DFT results

DD-r²SCAN + one-dimensional multiphonon theory with HSE06 coupling gives Sr on Hf's site in monoclinic HfO2 (P21/c) (net spin 0 μB at charge 0 and 1 μB at charge -1, in a metastable form at charge 0) (remark: one charge is never the lowest (negative U); the host also self-traps holes; other routes probably dominate; such values missed their lab check badly, and real capture can be far faster) a direct multiphonon hole capture cross-section at 300 K, charge state -1 of 5.4e-18 cm².
DD-r²SCAN + one-dimensional multiphonon theory with HSE06 coupling predicts that a cobalt atom occupying a gallium lattice site in GaN (net spin moment: 5 μB for charge +1, 4 μB for charge 0) (remark: such values missed their lab check badly, and real capture can be far faster) has a direct multiphonon hole capture cross-section at 300 K, charge state 0 of 6.5e-17 cm².